According to PBEsol ΔSCF on r2SCAN geometries, a pair made of a Ge-for-Zr substitution and a F-for-O substitution (GeZr–FO) in monoclinic zirconium(IV) oxide (charge -1, on the O site with 3 Zr at 2.05 to 2.16 Å, atom: Zr with 6 O at 2.05 to 2.25 Å and 1 F at 2.21 Å, 2.2 Å from the defect) (remark: such values missed their lab check, which had only other elements) has a Zr 3d core-level shift (CLS) referenced to the ideal bulk crystal of -0.11 eV.